Q: What does DD-RSH-CAM give for a Cr dopant on a Mg site in MgAl$_2$O$_4$ spinel?
A: The shortest Cr–O separation, defect charge +1 is 1.88 Å, the off-center displacement of Cr (charge state +1) is 0.03 Å, the shortest Cr–O separation, defect charge 0 is 1.99 Å, the off-center displacement of Cr (charge state 0) is 0.01 Å, the shortest Cr–O separation, defect charge -1 is 2.09 Å and the off-center displacement of Cr (charge state -1) is 0.01 Å.